When tricarbonyl(trimethylenemethane)ruthenium adsorbed on a full inhibitor layer of trimethoxy(propyl)silane (bound by Si(nPr)(OMe)3 + H* → SiC5H13O2* + CH4O; 2.5 per nm²), less one molecule per cell, on amorphous HfO2 with 6.7 OH per nm² (1.19 nm² cell) is calculated with transition-state theory on rev-vdW-DF2//r²SCAN+rVV10 (remark: not checked against measurements; one patch of a glass that a learned potential made; with estimated vibrations), the Arrhenius activation energy of molecular desorption (250 °C) is 0.49 eV, the log10 of the rate constant of molecular desorption in s⁻¹ (150 °C) is 11.7 and the log10 of the rate constant of molecular desorption in s⁻¹ (250 °C) is 12.8. When gaseous [(NbF5)2]⁺ (doublet, cation of: niobium pentafluoride dimer) is calculated with ωB97X-D3(BJ), the highest Hirshfeld spin population on one F atom is 0.91. When the reaction EtCpH* → (EtCp)* + H* on Ni/Si-terminated NiSi(111) (EtCpH: 1-ethylcyclopentadiene) is calculated with RPBE//rev-vdW-DF2 (remark: not checked against measurements), the reaction energy (each species adsorbed separately) is -0.47 eV. We ran rev-vdW-DF2 on the reaction CH2CCH* + O* → CHCCH* + OH* on Ru(10-11) (remark: this method missed its lab check) and found that its activation barrier from the separately adsorbed reactants is 1.46 eV. When a single Pd atom on free-standing monolayer 1H-MoS2 doped with O at both S sites of one column (as adsorbed, periodic sheet model with 81 atoms) is calculated with HSE06+rVV10 on r²SCAN+rVV10 geometries, the highest filled level relative to the vacuum (on the atom's side) is -6.06 eV and the lowest empty level relative to the vacuum (on the atom's side) is -4.18 eV. We ran harmonic transition-state theory on rev-vdW-DF2 on cleavage of hydrogen from surface-bound CH2CC, with CHCC and H both staying adsorbed, on NiSi2(111) terminated by silicon (remark: this method missed its lab check on barriers) and found that its log10 of the forward rate constant in s⁻¹ (200 °C) is -2.3, its log10 of the forward rate constant in s⁻¹ (300 °C) is 0.4, its log10 of the forward rate constant in s⁻¹ (400 °C) is 2.3 and its log10 of the backward rate constant in s⁻¹ (300 °C, per site at unit coverages) is 3.9. We ran HISS on one added water molecule (whole or as two hydroxyls) in amorphous InGaZnO4 of low density (5.53 g/cm³) (at a site beside a void where it rests at charge 0 as two hydroxyls, with O bonded to Ga at 1.97 Å, Zn at 2.01 Å, and O bonded to Ga at 1.90 Å, Ga at 1.91 Å, Fermi level at the conduction band minimum, against water vapour) (remark: a learned potential made the glass; not checked against measurements, and a related check on crystals missed; without dispersion; one site in one model; includes a lasting rearrangement of the glass) and found that its formation energy (charge 0) is -0.91 eV. We ran transition-state theory on ωB97M-V//r²SCAN+rVV10 on the reaction O-H* + AlMe2(OiPr) → O-AlMe(OiPr)* + CH4 (first ligand exchange) on α-cristobalite SiO2(101) surface with a single-silanol density of 4.9 nm⁻² (1.63 nm² surface cell) (remark: r2SCAN+rVV10 missed its lab check on barriers) and found that its log10 of the rate constant of crossing the barrier in s⁻¹ (from the adsorbed state, 100 °C) is 5.4, its log10 of the rate constant of crossing the barrier in s⁻¹ (from the adsorbed state, 200 °C) is 7.2, its log10 of the rate constant of crossing the barrier in s⁻¹ (from the adsorbed state, 300 °C) is 8.3 and its log10 of the rate constant of crossing the barrier in s⁻¹ (from the adsorbed state, 400 °C) is 9.1. When [TaCl2(OH)4]− in water (six-coordinate octahedral, total spin 0) is calculated with ωB97M-V/SMD//B3LYP-D4 with 12 explicit outer waters, the total intrinsic atomic orbital charge on the outer waters is -0.05 e. We ran DFT (r2SCAN) on Ti migration by the vacancy mechanism in ZrN in Fm-3m (on Zr's site, paired with a vacancy of Zr, rich limits set by the pure elements or spontaneous vacancies, ignoring other compounds) (remark: this method missed its lab check; diffusion in real samples may be far faster) and found that its activation energy of diffusion with equilibrium vacancies (Zr-rich) is 6.05 eV and its activation energy of diffusion with equilibrium vacancies (N-rich) is 3.84 eV. We ran ωB97M-V//ωB97X-D3(BJ) on the gas-phase dissociative ionization e⁻ + Si(SiMe3)F2 → Si(SiMe3)F⁺ + F + 2 e⁻ (remark: not checked against measurements) and found that its thermochemical threshold energy at 0 K is 12.73 eV. We ran PBEsol on r²SCAN+rVV10 geometries on a tetragonal BaTiO3(001) thin film (space group P4mm) with rhodium (001) top and bottom electrodes shorted together (17 cation planes thick, ending in BaO, fcc Rh strained to fit the film, abrupt single-domain model) (remark: the same calculation in HSE06 missed its lab check; a band edge may be pinned at the Fermi level) and found that its electron barrier (interface that the polarization points away from) is 0.23 eV, its electron barrier (interface that the polarization points toward) is 0.59 eV, its hole barrier (interface that the polarization points away from) is 1.60 eV and its hole barrier (interface that the polarization points toward) is 1.25 eV. We ran optB88-vdW//rev-vdW-DF2 on the reaction Nb(CH3NCH2)* → Nb* + CH3NCH2* on Si-terminated NbSi2(10-12) (remark: the same calculation in rev-vdW-DF2 missed its lab check; the surface itself rearranges) and found that its activation barrier from the adsorbed reactant is 1.19 eV. We ran optB88-vdW//rev-vdW-DF2 on the reaction C2* → 2 C* on Si-terminated C54-TiSi2(111) (remark: not checked against measurements; the surface itself rearranges) and found that its reaction energy (each species adsorbed separately) is -0.62 eV. When the I2 stacking fault on (0001) in Cd in P63/mmc is calculated with DFT (r2SCAN) (remark: not checked against measurements), the fault energy is 62.6 mJ/m² and the fault energy before relaxation is 61.8 mJ/m². When the aqueous cleavage of the Si-N bond of Si(NHSiH3)3-NH2 (a cluster model of silicon nitride) by water (3 further explicit waters, in pure water, associative path) is calculated with LC-ωPBE-D3(BJ)/SMD//B3LYP-D4 (remark: this method missed its lab check; ωB97M-V's Si-N barriers are far below those from measured etch rates), the Gibbs energy barrier at 25 °C (largest rise from the reactants or any minimum reached first) is 85.3 kJ/mol and the log10 of the Eyring rate per bond in s⁻¹ (25 °C, in pure water) is -2.2. We ran DFT (r2SCAN) on a Sc interstitial in diamond cubic silicon in Fd-3m (overall spin moment 1 μB when the defect charge is +2, 2 μB when it is +1) (remark: the spin is unsure; this method missed its lab check) and found that its transition level above valence band (+2/+1) is 0.26 eV and its transition level below conduction band (+2/+1) is 0.51 eV. In the lab, Si (Fd-3m) shows a defect level below the conduction band of 0.5 eV (for Sc, double donor, interstitial). When Ca vacancy in CaSi2 in R-3m is calculated with DFT (PBEsol) (remark: the same calculation in r2SCAN missed its lab check on diffusion in compounds), the migration barrier (in the basal plane) is 1.14 eV and the activation energy of diffusion, formation plus migration (in the basal plane, stoichiometric crystal at 300 °C) is 2.18 eV. When an In atom (bonded to 6 O; 3.80 Å from the defect) at interstitial H (charge -1; as H on metal; nearest metals Zn at 1.7 Å, Zn at 1.8 Å, In at 2.4 Å, In at 3.2 Å and Ga at 3.2 Å) in amorphous In-Ga-Zn-O (In:Ga:Zn = 4:2:3) is calculated with DFT (r2SCAN) (remark: not checked against measurements; a learned potential made the glass; usually not the lowest form at this charge; includes a lasting rearrangement of the glass; without the cell's charged background, about 0.2 eV higher per unit of positive charge; with the core hole its sign may differ), the initial-state In 1s binding-energy shift (relative to its element's mean in the defect-free film) is -0.33 eV and the initial-state In 1s binding-energy shift (relative to the same atom without the defect) is -0.12 eV. When SiBr3Cl adsorbed on the Si-terminated (112) surface of tetragonal MoSi2 is calculated with optB88-vdW//rev-vdW-DF2 (remark: the same calculation in rev-vdW-DF2 missed its lab check), the adsorption energy (negative if bound) is -0.64 eV and the formation energy (against HCl(g), SiH4(g), HBr(g) and H2(g)) is -3.76 eV. We ran scalar-relativistic r²SCAN on a two-atom system of uncharged Nb and Ag in free space (lowest state found, a positive value means Ag is the positive end of the dipole) and found that its dipole moment (0.3 Å apart) is -0.66 D, its dipole moment (0.35 Å apart) is -2.90 D, its dipole moment (0.4 Å apart) is -0.82 D, its dipole moment (0.45 Å apart) is -1.46 D, its dipole moment (0.5 Å apart) is -2.36 D and its dipole moment (0.6 Å apart) is -4.59 D. When the etch step (*Si)SiH3 + *Ge-H → *Si + *Ge + SiH4(g) (SiH4 leaving, with a neighbour's H; once the site has reacted with 2 H2) on Si0.5Ge0.5(100)(2×1) with two H per dimer (one on each atom) (at the Si initially coordinated to three H (1.48, 1.48, 1.49 Å) and one Si (2.35 Å), cleavage of its 2.35 Å bond, 1.22 nm² surface cell) is calculated with rev-vdW-DF2//r²SCAN+rVV10 (remark: not checked against measurements; may include the relief of strain in an etched pit; one random arrangement of the alloy), the reaction energy (to the adsorbed products, before desorption) is 0.84 eV. We ran rev-vdW-DF2 on CH3CH2C adsorbed on Ni-terminated δ-Ni2Si(100) (axes b < a < c) and found that its shortest bond from adsorbate C to surface Ni is 1.89 Å, its shortest bond from adsorbate C to surface Si is 1.90 Å, its shortest bond from adsorbate H to surface Ni is 1.81 Å, its longest C-C bond length within the adsorbate is 1.53 Å and its longest C-H bond length within the adsorbate is 1.17 Å. We ran DFT (r2SCAN) on a Co interstitial in hexagonal gallium nitride (most stable geometry for each charge state) (remark: not checked against measurements) and found that its lowest principal value of the elastic dipole (positive if it expands the crystal) (charge +1, Fermi level at the valence band top) is 7.7 eV, its middle principal value of the elastic dipole (positive if it expands the crystal) (charge +1, Fermi level at the valence band top) is 14.8 eV and its highest principal value of the elastic dipole (positive if it expands the crystal) (charge +1, Fermi level at the valence band top) is 14.8 eV. When In-doped 4H-SiC (P6₃mc, 1.0×10²¹ cm⁻³, 2.08% of C sites substituted) (dopants: neutral and periodic, site: hexagonal, neighbors: 4 Si, lattice: undoped r2SCAN, site symmetry: 3m, SOC: off) is calculated with DFT (r2SCAN) (remark: not checked against measurements; another form is close in energy, and other methods may prefer it), the computed mean energy of the second-lowest minority-spin impurity band in the gap (above the valence band edge) is 1.71 eV, the computed bottom of the second-lowest minority-spin impurity band in the gap (above the valence band edge) is 1.60 eV, the computed top of the second-lowest minority-spin impurity band in the gap (above the valence band edge) is 1.79 eV, the filling of the second-lowest minority-spin impurity band in the gap is 50 %, the share on In of the second-lowest minority-spin impurity band in the gap is 32 % and the share on In's neighbors of the second-lowest minority-spin impurity band in the gap is 25 %. We ran scalar-relativistic LDA on a two-atom system of uncharged Ar and Cr in free space (zero of energy at infinitely separated atoms, lowest electronic state obtained) (remark: not checked against measurements) and found that its interaction energy (1.8 Å apart) is 2.838 eV, its interaction energy (2 Å apart) is 1.237 eV, its interaction energy (2.2 Å apart) is 0.484 eV, its interaction energy (2.4 Å apart) is 0.169 eV, its interaction energy (2.6 Å apart) is 0.034 eV and its interaction energy (2.8 Å apart) is -0.026 eV. When gaseous MoCpH(CO)2⁺ (doublet, cation of: dicarbonyl(cyclopentadienyl)hydridomolybdenum) is calculated with ωB97M-V//ωB97X-D3(BJ), the electronic energy of the quartet relative to the doublet is 0.29 eV. We ran HSE06 on r²SCAN geometries on an In atom (neighbours O at 2.03, 2.12, 2.14, 2.14, 2.48 and 2.52 Å; nearest metal Ga at 3.16 Å; 2.4 Å from the defect) at interstitial H (charge +1; as a hydroxyl; nearest metals Ga at 2.4 Å, In at 2.4 Å, Ga at 2.6 Å, Ga at 2.6 Å and In at 2.8 Å) in amorphous In-Ga-O with In:Ga = 2:1 (remark: such values missed their lab check, which had only other elements; a learned potential made the glass; includes a lasting rearrangement of the glass) and found that its quadrupole coupling C_Q of ¹¹⁵In is -354 MHz and its field-gradient asymmetry η is 0.30. We ran DD-r²SCAN on a vacancy of O next to interstitial H in HfZrO4 in Pc (an ordered alloy, in its lowest form at each charge) (remark: the supercell may bias an open shell's anisotropy; not checked against measurements) and found that its lowest principal value of the elastic dipole (positive if it expands the crystal) (charge -2, Fermi level at the valence band top) is -4.0 eV, its middle principal value of the elastic dipole (positive if it expands the crystal) (charge -2, Fermi level at the valence band top) is 2.5 eV and its highest principal value of the elastic dipole (positive if it expands the crystal) (charge -2, Fermi level at the valence band top) is 12.1 eV. We ran hybrid DFT (HSE06) on B-site Al substitutional in a freestanding hexagonal BN sheet (remark: the conduction band edge is a weakly bound state; such values missed their lab check) and found that its transition level below conduction band (0/-1) is 0.98 eV. When one Xe atom on free-standing graphene with a ten-atom hole (two fused rings) whose 8 rim atoms each carry one H (at the TS for diffusion through the layer) is calculated with r²SCAN+rVV10, the largest displacement of an atom of the sheet is 1.39 Å, the deformation energy of the sheet is 0.45 eV and the net spin moment is 0.00 μB. When SiH(NMe2)3 adsorbed on AlN(0001), with NH2 on three in four of the top Al atoms and NH3 on the rest (molecular adsorbate, areal density 1.00 nm⁻²) is calculated with rev-vdW-DF2//r²SCAN+rVV10 (remark: not checked against measurements; the slab has an unscreened polarization field), the adsorption energy (negative if bound) is -0.56 eV.